| formula | space group | system | method | remark | result | experiment |
|---|---|---|---|---|---|---|
| stannite CdCu2SiTe4 | - | Cu-on-Cd antisite defect | r2SCAN+rVV10 with HSE06 band edges | - | transition level above valence band (0/-1) 0.04 eV; transition level below conduction band (0/-1) 1.25 eV | - |
| rhombohedral ordered Mg0.5Zn0.5Se | R3m, rhombohedral | Mg vacancy | HSE06 | further charges may be stable | transition level above valence band (+2/0) 0.68 eV; transition level below conduction band (+2/0) 2.08 eV; transition level above valence band (0/-1) 1.09 eV; transition level below conduction band (0/-1) 1.67 eV; transition level above valence band (-1/-2) 1.21 eV; transition level below conduction band (-1/-2) 1.56 eV | - |
| γ-GaSe | - | Br-for-Se substitution, 3a site at (0, 0, 0.29) | r2SCAN+rVV10 with HSE06 band edges | - | transition level above valence band (+1/0) 1.21 eV; transition level below conduction band (+1/0) 0.63 eV; transition level above valence band (0/-1) 1.27 eV; transition level below conduction band (0/-1) 0.57 eV | - |
| rhombohedral CaZrS3O12 | R3c, rhombohedral | N-for-O substitution, site multiplicity 18, Wyckoff letter b, coordinates 0.19, 0.45, 0.32 | HSE06 | - | transition level above valence band (+1/0) 1.19 eV; transition level below conduction band (+1/0) 4.71 eV; transition level above valence band (0/-1) 2.38 eV; transition level below conduction band (0/-1) 3.52 eV | - |
| type-II clathrate Ge | Fd-3m, cubic | P substitutional, 8a site at (0.12, 0.12, 0.12) | HSE06 | - | transition level above valence band (+1/0) 1.40 eV; transition level below conduction band (+1/0) 0.02 eV | Ge (diamond, Fd-3m): defect level below the conduction band 0.012 eV (for P, donor); Ge (phase not stated): defect level below the conduction band 0.012 eV (for P, 50 to 200 K, donor, electrical measurement) |
| C2H4CdN8O2 | P-1 | N vacancy, site 2i at 0.24 0.89 1.0 | HSE06 | - | transition level above valence band (+1/0) 0.90 eV; transition level below conduction band (+1/0) 3.95 eV; transition level above valence band (0/-1) 3.14 eV; transition level below conduction band (0/-1) 1.70 eV | - |
| tetragonal Bi2NdO4Br | P4/mmm, tetragonal | Bi-on-Nd antisite defect | HSE06 | further charges may be stable; 4f levels left out | transition level above valence band (+2/0) 0.46 eV; transition level below conduction band (+2/0) 1.68 eV | - |
| chalcopyrite SnMgAs2 | - | Al-for-Sn substitution | HSE06 | - | transition level above valence band (0/-1) 0.03 eV; transition level below conduction band (0/-1) 1.27 eV | - |